Na3AsSe3 (P2_13, cubic), S-for-Se substitution, substitution level 1/12 by PBEsol → lattice constant a 8.790 Å, mean distance from the doped site to its nearest neighbour 2.271 Å, change in volume per atom -0.816 %
LiInAsCl (R3m, rhombohedral), (11-20)-oriented surface, d_slab = 4.2 Å by PBE+D4 (remark: doubtful: it includes the strain energy of another functional's geometry) → surface energy 0.4 J/m²
antifluorite lithium selenide, (111)-oriented surface, d_slab = 13.7 Å by PBEsol+D3(BJ) → electron affinity 1.0 eV
beta-indium monoselenide, nanosheet, 2 monolayers by HSE06@PBE → ionization energy 6.0 eV
Fe2CoNi (P4/mmm, tetragonal), (110)-oriented surface, d_slab = 8.1 Å by r2SCAN (remark: doubtful: the cells may differ in a second way, such as a distortion that only some of them made, so their differences needn't come from the stated change) → magnetic moment 2.1 μB per atom
In3P2As (I4/mmm, tetragonal) by r2SCAN → density of states within about 0.4 eV of the Fermi level 0.446 states/eV per atom
ZnGePAs (R3m, rhombohedral), neutral vacant P site, 28-site supercell, all Δμ = 0 relative to the elemental phases by PET-OMat-S (machine-learned potential) → formation energy 1.2 eV
Ga2AlN2As (P3m1) by r2SCAN → density of states within about 0.4 eV of the Fermi level 0.153 states/eV per atom
tungsten disulfide (WS2), neutral vacant W site in a sheet, 36-atom supercell by PBE → electron affinity 5.4 eV
Cu4OS (P-43m, cubic), (110)-oriented surface, d_slab = 9.6 Å by PBEsol → mean distance to the nearest neighbour 1.961 Å, distance between the film's outermost nuclei 6.396 Å
TiIrBr6 (C2, monoclinic) by r2SCAN+rVV10 → magnetic moment 0.1 μB per atom
ZrSn3Se8 (P-3m1, trigonal), nanosheet, 2 monolayers by HSE06 → electron affinity 5.7 eV
ZnSnSb2 (I-42d), (110) surface, 6.8 Å film by PBE → surface energy 0.5 J/m²
Pb4Te3Se, nanosheet by PET-OMAD-S (machine-learned potential) → formation energy -0.3 eV per atom
Zn2SeTe (P3m1, trigonal), (11-20)-oriented surface, d_slab = 8.3 Å by PBE+D3 → calculated band gap 2.0 eV; vs observed: bulk ZnSe0.5Te0.5 (alloy, F-43m): band gap = 2.3 eV
VZn3 (Pm-3m, cubic), Al-for-Zn substitution, substitution level 1/24 by r2SCAN+SOC → density of states within about 0.4 eV of the Fermi level 0.459 states/eV per atom
Mg3Zn2O5 (R-3m, rhombohedral), neutral vacant Mg site (site 2 of 2), 40-atom supercell by r2SCAN → net spin moment of the cell 2 μB, largest spin moment on one atom 0.216 μB
vacancy-ordered double perovskite cesium zirconium iodide, (111)-oriented surface, d_slab = 6.7 Å by PBE (remark: doubtful: it includes the strain energy of another functional's geometry) → surface energy 0.0 J/m²
InScSe3 (P6_3/mmc, hexagonal), (11-20)-oriented surface, d_slab = 4.3 Å by PBEsol → mean distance to the nearest neighbour 2.586 Å, distance between the film's outermost nuclei 2.637 Å, shortest distance between two atoms 2.475 Å
tantalum digermanide (TaGe2) (P3_212, trigonal) by r2SCAN → density of states within about 0.4 eV of the Fermi level 0.300 states/eV per atom
aluminum nitride (AlN) (Fm-3m, cubic), (110)-oriented surface, d_slab = 21.5 Å by r2SCAN → ionization energy 4.7 eV; vs observed: AlN (P63mc): ionisation energy = 9.5 eV (air-exposed epitaxial film, unchanged after sputter and anneal, synchrotron ARUPS)
L12 Ni3Ga, (111)-oriented surface, d_slab = 6.2 Å by PET-OMat-S (machine-learned potential) → surface energy 1.6 J/m²
In2AlGaS6 (R3, rhombohedral), neutral vacant In site (site 1 of 2), 30-atom supercell by r2SCAN → calculated widest gap near the Fermi level 1.167 eV, calculated gap between filled and empty levels 0.000 eV
InAl2AsSb2 (P3m1), (11-20) surface, 8.7 Å film by r2SCAN (remark: doubtful: it includes the strain energy of another functional's geometry) → surface energy 0.5 J/m²